Simulation summary

At the PBEsol level, RuPd3Co2 [P3m1] shows a R at 589 nm of 75.53 %, a refractive index at 589 nm of 2.195, an extinction coefficient at 589 nm of 5.067, a refractive index at 193 nm of 0.893 and an extinction coefficient at 193 nm of 1.891. According to PBEsol, YPd₅Se [No. 123] has a R at 589 nm of 54.67 %, a refractive index at 589 nm of 3.189, an extinction coefficient at 589 nm of 3.254, a refractive index at 193 nm of 1.403 and an extinction coefficient at 193 nm of 1.669. According to r2SCAN, MnCo₂Ga₃ [No. 123] has a R at 589 nm of 47.11 %, a refractive index at 589 nm of 2.727, an extinction coefficient at 589 nm of 2.595, a refractive index at 193 nm of 2.268 and an extinction coefficient at 193 nm of 2.721. At the LDA level, GeSnS₂Te₂ [No. 164] shows a R at 589 nm of 41.58 %, a refractive index at 589 nm of 2.889, an extinction coefficient at 589 nm of 2.158, a refractive index at 193 nm of 1.276 and an extinction coefficient at 193 nm of 2.028. According to PBEsol, Ni3AgIn5 [I-4m2] (on the lattice of Au3AgIn5) has a R at 589 nm of 67.43 %, a refractive index at 589 nm of 2.493, an extinction coefficient at 589 nm of 4.291, a refractive index at 193 nm of 0.661 and an extinction coefficient at 193 nm of 1.575. At the TM level, Zr₂S₃ [No. 12] shows a R at 589 nm of 27.40 %, a refractive index at 589 nm of 1.698, an extinction coefficient at 589 nm of 1.441, a refractive index at 193 nm of 2.190 and an extinction coefficient at 193 nm of 1.948. According to DD-RSH-CAM, Cs₄Pb₂Cl₄IBr₃ [No. 38] has a R at 589 nm of 7.968 %, a refractive index at 589 nm of 1.787, an extinction coefficient at 589 nm of 0.000 and a refractive index at 193 nm of 2.366. According to mTASK, Zr6InSi [P-6m2] (remark: doubtful: the run may have ended in a false, metastable or unconverged electronic or spin state) has a R at 589 nm of 52.38 %, a refractive index at 589 nm of 3.131, an extinction coefficient at 589 nm of 3.039, a refractive index at 193 nm of 1.885 and an extinction coefficient at 193 nm of 2.166.